Simulation summary

A neutral vacant Cl site in a sheet of Cu$_{2}$WP$_{2}$Cl$_{2}$ (28-atom cell) was studied in PBEsol0 (remark: doubtful), where its electron affinity χ equals 4.1 eV.
A free-standing 2D crystal of W$_{2}$Se$_{3}$S [Cm, No. 8] (1 layer) was studied in vdW-DF (remark: doubtful), where its electron affinity χ equals 3.6 eV.
the alpha-cristobalite silicon(IV) oxide(001) surface (8.6 Å film) was studied in HSE06 hybrid DFT, where its electron affinity χ equals 3.7 eV. In the lab, SiO2 (phase not stated) shows an electron affinity of 0.9 eV.
Within PBEsol+D3, the GeSi$_{2}$N$_{4}$(010) surface [P2$_{1}$/m, No. 11] (5.9 Å film) is found to have an electron affinity χ of 4.5 eV.
Within DFT (PBE), the orthorhombic zinc silicon nitride(010) surface [Pna2$_{1}$, No. 33] (9.5 Å film) is found to have an electron affinity χ of 3.6 eV.
Within DFT (PBE), the orthorhombic perovskite yttrium orthoscandate(100) surface (11.5 Å film) is found to have an electron affinity χ of 2.4 eV.
Within r2SCAN meta-GGA, the 2H-gallium monophosphide(10$\bar{1}$0) surface (13.4 Å film) is found to have an electron affinity χ of 3.8 eV. In the lab, GaP (F-43m) shows an electron affinity of 4 eV (300 K).
A sheet of α-PbO [P4/nmm] (4 layers) was studied in rev-vdW-DF2, where its electron affinity χ equals 2.8 eV.
Within DFT-LDA, the (001) face of rubidium fluoride (RbF) [Fm$\bar{3}$m, No. 225] (5.5 Å film) is found to have an electron affinity χ of 1.0 eV.
A free-standing 2D crystal of In$_{2}$SeS [R3m, No. 160] (3 layers) was studied in PBE+D3(BJ) (remark: doubtful), where its electron affinity χ equals 5.0 eV.
A (001)-oriented film of caesium chloride (CsCl) (about 11 Å thick) was studied in DFT (PBE), where its electron affinity χ equals 1.2 eV.
Within HSE06@PBE, the (001) surface of KNaSe [Pnma] (8.8 Å film) is found to have an electron affinity χ of 1.4 eV.
A free-standing 2D crystal of indium(II) sulfide (InS) was studied in r2SCAN+D3(BJ), where its electron affinity χ equals 4.5 eV.
A neutral O vacancy (next to 4 Cr) in a sheet of Cr3AlO4Cl4 (24-atom cell) was studied in DFT (PBEsol) (remark: doubtful), where its electron affinity χ equals 5.0 eV.
Within DFT (PBEsol), the LiAgF$_{4}$(001) surface [P2$_{1}$/c, No. 14] (12.1 Å film) is found to have an electron affinity χ of 7.8 eV.
Within PBE+D3(BJ), a free-standing 2D crystal of Ga$_{6}$Te$_{3}$Se$_{2}$S (remark: doubtful) is found to have an electron affinity χ of 4.2 eV.